Calculated properties

Q: What does rSCAN give for Au4AgSn3 intermetallic (Pmm2, #25) (remark: doubtful: it includes the strain energy of another functional's geometry)?
A: The formation energy is -0.1 eV per atom.